- ZrTiC<sub>2</sub> [Pmmn]: SCAN density of states within about 0.2 eV of the Fermi level 0.137 states/eV per atom
- TaWO4 [P-6m2], -0.75% biaxial strain in the (0001) plane: rVV10 density of states within about 0.2 eV of the Fermi level 0.505 states/eV per atom, mean in-plane stress, positive in tension -4.596 GPa
- Hf<sub>2</sub>ZrTi<sub>2</sub>N<sub>5</sub> [Imm2]: PBE density of states within about 0.2 eV of the Fermi level 0.396 states/eV per atom
- Ca2Au2Pb [P4/mbm], -1% uniaxial strain along [110]: PBE density of states within about 0.2 eV of the Fermi level 0.402 states/eV per atom, uniaxial stress, positive in tension -0.636 GPa
- LaCo<sub>2</sub>P<sub>2</sub> [I4/mmm], cell parameters taken from LaCo<sub>2</sub>B<sub>2</sub>: PBE density of states within about 0.2 eV of the Fermi level 0.784 states/eV per atom
- Ag<sub>2</sub>CuSn [P-6m2], under an applied pressure of 8 GPa: PBEsol density of states within about 0.2 eV of the Fermi level 0.313 states/eV per atom
- C15 ZrZn<sub>2</sub>: PBEsol density of states within about 0.2 eV of the Fermi level 1.277 states/eV per atom
- TaWS<sub>4</sub> [P-6m2], (0001) biaxial strain, ε = -1%: optB88-vdW density of states within about 0.2 eV of the Fermi level 0.396 states/eV per atom, energy relative to the unstrained cell 3.432 meV/atom, mean in-plane stress, positive in tension -2.864 GPa
- ZrSi<sub>3</sub>C<sub>2</sub>Ge<sub>2</sub> [P3m1]: rev-vdW-DF2 density of states within about 0.2 eV of the Fermi level 0.379 states/eV per atom
- CuGaO2 [P3m1], at 2 GPa: PBE (remark: doubtful: the average over energy may be far from the value at the Fermi level itself, and can even change the other way) density of states within about 0.2 eV of the Fermi level 0.414 states/eV per atom
- FeAuNi<sub>2</sub> [R-3m]: PBE density of states within about 0.2 eV of the Fermi level 0.896 states/eV per atom, mean Fermi velocity 3.708 10⁵ m/s, spin polarisation near the Fermi level -63.58 %, largest spin moment on one atom 2.751 μB
- TaW [P2/m], uniaxial ε_[100] = +1%, ε<sub>⊥</sub> = 0: r2SCAN density of states within about 0.2 eV of the Fermi level 0.736 states/eV per atom, energy relative to the unstrained cell 1.748 meV/atom, uniaxial stress, positive in tension 3.251 GPa
- face-centered cubic Sb: PBEsol density of states within about 0.2 eV of the Fermi level 0.691 states/eV per atom, mean Fermi velocity 14.07 10⁵ m/s
- MgCu<sub>6</sub>Zn [P4/mmm]: PBEsol density of states within about 0.2 eV of the Fermi level 0.288 states/eV per atom
- Mn<sub>2</sub>PdCo [Pmmm]: r2SCAN (remark: not the ground state) density of states within about 0.2 eV of the Fermi level 0.754 states/eV per atom, mean Fermi velocity 3.466 10⁵ m/s, spin polarisation near the Fermi level -41.57 %, largest spin moment on one atom 3.472 μB
- MoNiCuAl [Pmmm], (001) biaxial strain, ε = -0.5%: AM05 density of states within about 0.2 eV of the Fermi level 1.031 states/eV per atom, mean Fermi velocity 2.587 10⁵ m/s